Calculated properties

Zr2TiAuN (space group P4/mmm) was studied in r²SCAN, where its DOS(EF) (with SOC) equals 0.45 per eV per atom.